DFT results

Ta(110) with adsorbed Cl2 and no other surface species or termination layer, coverage 0.81 per nm², reacted: split into 2 × Cl (on Ta), 1 Cl-Cl bond opened
functional: rev-vdW-DF2
min. d(Cl–Ta), adsorbate Cl to surface Ta: 2.57 Å

a-In2O3, In atom (bonded to 5 O and 1 H; to 6 O without the defect; 1.86 Å from the defect) at interstitial H (charge -1; as H on metal; nearest metals In at 1.8 Å, In at 1.9 Å, In at 3.2 Å, In at 3.3 Å and In at 3.4 Å)
functional: LAK on r²SCAN geometries
remark: such values missed their lab check, which had only other elements; a learned potential made the glass; usually not the lowest form at this charge; includes a lasting rearrangement of the glass
¹¹⁵In quadrupolar coupling constant C_Q: 223 MHz

gas-phase ion-pair formation e⁻ + RhCp(CO)(PH3) → Rh(CO)(PH3)⁺ + Cp⁻ + e⁻
functional: PBE0-D3(BJ)//ωB97X-D3(BJ)
remark: not checked against measurements; a ground state's spin is unsure
thermodynamic threshold (T = 0 K): 8.79 eV

bilayer SnSe2 in antiparallel alignment as it slides from the AbC AcB to the AbC BaC configuration, under 1 GPa of vertical compressive stress, atomic planes lettered upward, capitals mark anions
functional: r²SCAN+rVV10
remark: this method missed its lab check
shear DW width (FK model): 2.88 nm

fcc Cu(111) under a graphene monolayer, in-plane cell area 89 Å²
functional: r²SCAN
remark: not checked against measurements; the layer has no moiré or disorder to scatter from
fraction of reflected electrons with conserved in-plane wavevector: 1
fraction of electron reflection that is interband: 0.00

otherwise adsorbate-free Si(001)-(2×1) capped by one monolayer of Ge, reaction BH* → B* + H* (decomposition of an adsorbed fragment; the group's H moves to a surface Ge atom that is two bonds from its site) bridging the two atoms of one dimer (Ge and Ge), lateral cell area of 2.36 nm²
functional: HSE06-D3(BJ)//r²SCAN+rVV10
remark: not checked against measurements; other bonds change too
reaction energy ΔE: 0.07 eV

amorphous SiO2 with 4.1 OH per nm², bis(ethylcyclopentadienyl)ruthenium adsorbed on a full inhibitor layer of (diethylamino)trimethylsilane (bound by SiMe3(NEt2) + H* → SiC3H9* + C4H11N; 2.8 per nm²), less one molecule per cell,, 1.45 nm² cell
functional: rev-vdW-DF2//r²SCAN+rVV10
remark: not checked against measurements; one patch of a glass that a learned potential made; the slab has a lower form
molecular adsorption energy (negative if bound): -0.75 eV

F_O defect in a-In-Ga-O (In/Ga = 1/1), O site, d(O–Ga) = 1.98, 2.04 Å and d(O–In) = 2.16, 2.54 Å in the pristine structure
functional: HISS
remark: a learned potential made the glass; not checked against measurements; one site in one model
trap depth Ec − Et (1+/1-): -0.53 eV

wurtzite GaN(0001) film sandwiched between two Au(111) electrodes under short-circuit boundary conditions, 8-cation-layer film, fcc Au electrodes strained to the film's lattice, monodomain, sharp interfaces
functional: r²SCAN+rVV10
remark: not checked against measurements
normalized out-of-plane polarization P/P_bulk in the middle of the film: 98 %

gaseous Mo(NH2), name: amidomolybdenum
functional: CCSD(T)//ωB97X-D3(BJ)
remark: not checked against measurements; a structure keeps a stray imaginary mode
IE_v: 6.78 eV
IP_ad: 6.71 eV
vertical electron affinity (VEA): 0.64 eV
electron affinity E(optimized neutral) − E(optimized anion): 0.69 eV

a single Mo adatom on W(110) with Ti in a quarter of its top layer
functional: r²SCAN+rVV10
remark: the added element's arrangement is assumed
distance to the closest W atom at the transition state for the easiest surface hop: 2.34 Å
height h at the TS of the most favorable hop, above the top atom of the clean surface: 1.75 Å
QTAIM (Bader) charge at the saddle point of the lowest-barrier hop: -0.19 e
magnitude of the Hirshfeld atomic spin population N↑ − N↓ of the adatom at the easiest hop's saddle point: 0.00 μB

wurtzite GaN with Gd on 41.7% of the cation sites, stress-free, one quasi-random Ga28Gd20N48 cell, single domain
functional: r²SCAN
remark: the same calculation in r2SCAN+rVV10 missed its lab check
piezoelectric charge constant d33: 17.4 pm/V
piezoelectric charge constant d31: -8.1 pm/V
piezoelectric charge constant d15: -6.8 pm/V
film piezoelectric modulus d33,f under substrate clamping, along c: 8.16 pm/V

reaction RuCp2(g) + AlH3(N(CH3)3)(g) → RuAl(s) + 2 CpH(g) + N(CH3)3(g) + 1/2 H2(g)
functional: ωB97M-V with measured sublimation enthalpies and rev-vdW-DF2's formation energy of the solid
remark: this method missed its lab check
ΔH_rxn(298 K): -0.96 eV

single Cu adatom on Si(111), with one CH3 on each top Si atom, no chemical reaction with the support
functional: HSE06+D3(BJ)//r²SCAN+rVV10
remark: the same calculation in r2SCAN+rVV10 missed its lab check; an atom lies within the surface
adatom adsorption energy vs. free atom, sign chosen so that positive means bound: 1.81 eV

AlN(0001), with OH on three in four of the top Al atoms and H2O on the rest, band of the scissor of OH2 bonded to Al (the lower in wavenumber of 2 such; 2 modes per cell), 1.0 nm² cell
functional: GGA-PBEsol
remark: not checked against measurements; the slab has an unscreened polarization field
IR intensity per cell with the field normal to the surface: 21 km/mol

clean (100)-oriented TiN surface, reaction [CH3O]* + RuCp2 → C5H5* + [CH3O]Ru(C5H5)* (RuCp2 = bis(cyclopentadienyl)ruthenium) at a full inhibitor layer of trimethoxy(propyl)silane (bound by Si(nPr)(OMe)3 → SiC5H13O2* + CH3O*; 1.7 per nm²), less one molecule per cell,, slab cell with a surface area of 1.78 nm²
functional: rev-vdW-DF2//r²SCAN+rVV10
remark: not checked against measurements; from a constrained structure, not a true saddle; the constraint may raise the top
ETS − E(separated reactants): 2.97 eV
Ea from the adsorbed state: 3.72 eV

a-InZnO (In:Zn = 1:3), O atom (of a hydroxyl; neighbours Zn at 2.00 Å (which has 4 O), Zn at 2.17 Å (4 O), In at 2.33 Å (4 O); H at 0.977 Å; 0.98 Å from the defect) at interstitial H (charge -1; as a hydroxyl; nearest metals Zn at 2.4 Å, Zn at 2.5 Å, Zn at 2.6 Å, Zn at 2.6 Å and Zn at 2.7 Å)
functional: r²SCAN
remark: not checked against measurements; a learned potential made the glass; it may ionize in a larger cell; metals trap two of the electrons, and in HSE06 such forms are almost never as stable as charge +1; without the cell's charged background, about 0.2 eV higher per unit of positive charge; with the core hole its sign may differ
initial-state ΔBE(O 1s) vs. the O mean in the defect-free film: 0.44 eV
initial-state oxygen 1s core-electron binding energy minus that of the same atom without the defect: 0.11 eV

aqueous half-reaction [Co(HO2)(H2O)5]²⁺ + e⁻ ⇌ [Co(HO2)(H2O)5]⁺, ligand, in any protonation state: peroxide
functional: ωB97M-V/C-PCM//B3LYP-D4 with no outer waters and a literature proton hydration energy
remark: the same calculation in ωB97M-V/SMD missed its lab check; a ligand is largely a radical, so the oxidation state is only formal
standard electrode potential vs SHE: 1.37 V

superlattice built from repeated rutile TiO2/GeO2 (100) bilayers, 7/1 cation-plane stacking, zero stress, P2/m symmetry
functional: r²SCAN+rVV10
remark: not checked against measurements
Ge effective coordination number: 6
maximum displacement d_max of Ge from its ideal site: 0.00 Å
maximum displacement d_max of O from its ideal site: 0.09 Å

ZrO2 (P42/nmc), S on O's site, with the pure elements as reservoirs
functional: r²SCAN with HSE06 band edges
remark: not checked against measurements
defect formation energy at mid-gap: 5.53 eV
energetically most favorable charge state, Fermi level halfway between VBM and CBM: 0.00 e

amorphous indium gallium zinc oxide with an atomic ratio of In:Ga:Zn = 3:1:1, Zn atom (bonded to 5 O; 3.90 Å from the defect) at an O vacancy holding one H (charge -1; as H on metal; the missing O was bonded to 3 In; nearest metals In at 1.8 Å, In at 2.0 Å, In at 2.5 Å, Zn at 2.6 Å and In at 3.6 Å)
functional: r²SCAN
remark: not checked against measurements; a learned potential made the glass; metals trap two of the electrons, and in HSE06 such forms are almost never as stable as charge +1; without the cell's charged background, about 0.2 eV higher per unit of positive charge; with the core hole its sign may differ
initial-state ΔBE(Zn 1s) vs. the Zn mean in the defect-free film: 0.13 eV
initial-state zinc 1s core-electron binding energy minus that of the same atom without the defect: -0.01 eV

Sn(NMe2)4 adsorbed on bare InP(110), not dissociated, surface concentration 0.68E14 cm-2
functional: r²SCAN+rVV10
remark: partly dissociated, with a bond stretched by over 18%; at best metastable, as a reacted form is lower in r2SCAN+rVV10
min. d(Sn–P), adsorbate Sn to surface P: 2.60 Å
min. d(N–In), adsorbate N to surface In: 2.25 Å
largest change in d(Sn–N) from the free to the adsorbed molecule: 0.374 Å
largest change in d(C–N) from the free to the adsorbed molecule: -0.024 Å
largest change in d(C–H) from the free to the adsorbed molecule: 0.020 Å

NH* + O* → OH* + N* step on the Si-terminated (110) facet of Mo3Si
functional: rev-vdW-DF2
remark: not checked against measurements
ΔE_rxn (species adsorbed separately): 0.72 eV

hydroxylated m-HfO2(-111) with terminal and bridging OH coverages of 2.3 and 2.3 nm⁻², C atom (in C4H10O3P; bonded to 3 H and C) of reacted BuPO3H2 (split into C4H10O3P (on Hf) and H (on O)), surface concentration Γ = 0.76 nm⁻²
functional: HSE06 ΔSCF on r²SCAN+rVV10 geometries
remark: not checked against measurements; other products may be lower
core-level C 1s binding-energy shift (relative to C bonded to 3 H and C in gaseous BuPO3H2): -0.24 eV

SnCl4 on a suspended single layer of MoS2, not dissociated, surface concentration 0.72E14 cm-2
functional: HSE06-D3//r²SCAN+rVV10
remark: not checked against measurements
adsorption energy E_ads (negative = exothermic): -0.70 eV

1T-PtSe2 monolayer, free-standing, with one top-side Se point vacancy and one Bi atom
functional: rev-vdW-DF2 on r²SCAN+rVV10 geometries
remark: the same calculation in r2SCAN+rVV10 missed its lab check; may not be converged
binding strength at the deepest site, measured from the isolated atom (positive if bound): 3.54 eV
transition-state energy relative to the isolated atom, for passage through the sheet: -0.66 eV
energy of the lowest-energy site referenced to the adatom on the pristine sheet: -2.45 eV
energy relative to an adatom on the pristine sheet at the transition state for passing through: 0.43 eV

isolated neutral K–La diatomic system, energies in the center-of-mass system, collision at zero impact parameter, lowest state found
functional: scalar-relativistic LDA
remark: not checked against measurements
distance of closest approach r0 at E = 1000 eV: 0.602 Å
distance of closest approach r0 at E = 3000 eV: 0.4153 Å

amorphous In-Ga-Zn oxide (In:Ga:Zn = 5:1:6), O atom (bonded to 2 In and 1 Ga; to 3 In and 1 Ga without the defect; 1.73 Å from the defect) at interstitial H (charge +1; as a hydroxyl; nearest metals Zn at 2.5 Å, In at 2.6 Å, In at 2.7 Å, In at 3.1 Å and Ga at 3.2 Å)
functional: LAK on r²SCAN geometries
remark: such values missed their lab check; a learned potential made the glass
C_Q (e²qQ/h) of ¹⁷O: 1.93 MHz

second transition state in the aqueous cleavage of the Si-N bond of Si(NH2)3-N(SiH3)2 (a cluster model of silicon nitride) by two HF, 3 further explicit waters, etchant at 1 mol/L, its parts already together, associative path; at this point: 2 H transfers
functional: ωB97M-V/SMD//B3LYP-D4
Wiberg bond index of the Si–N bond to the leaving group: 0.72
central Si atomic charge (IAO): 1.76 e
leaving N atom charge (IAO): -1.32 e

the gas-phase dissociative electron attachment e⁻ + GeCp(OH) → Ge(OH)⁻ + Cp
functional: r²SCAN-D4//ωB97X-D3(BJ)
remark: not checked against measurements
thermodynamic threshold (T = 0 K): 2.01 eV

the gas-phase reaction MoO2Br2 + Si(OOH)(OSiH3)3 → MoO(OOSi(OSiH3)3)(OH)Br2, second reactant: a molecular model of a hydroperoxide; surface modeled: silica
functional: ωB97M-V//ωB97X-D3(BJ)
remark: not checked against measurements; another of the model's groups binds in the highest saddle, which may lie too low
ΔH‡ (298 K, singlet path, vs. separated reactants): 60.4 kJ mol⁻¹

YAl3N4 (Cm), Ni on Al's site, an ordered alloy, on the 2a site with 4 N neighbours at a mean 1.96 Å, in the growth that favours it most, with chemical potentials relative to the elements of 0 eV for Ni and -2.23 eV for Al
functional: r²SCAN with HSE06 band edges
remark: the host itself is unstable; the chemical potentials are unsure; not checked against measurements
formation energy at the VBM for charge state +3: 0.11 eV
formation energy at the VBM for charge state +1: 1.62 eV
formation energy at the VBM for charge state 0: 2.33 eV
formation energy at the VBM for charge state -1: 3.85 eV
formation energy at the VBM for charge state -2: 6.64 eV
defect formation energy at mid-gap: 1.99 eV